DFT results

Calculations on Pt4Ge (I4/mmm) with DFT-r2SCAN yield a mass density of 17.60 g/cc, an energy relative to the most stable decomposition products of 2 meV atom⁻¹, a cohesion energy of 5.57 eV per atom and a DOS(EF) of 0.80 per eV per atom.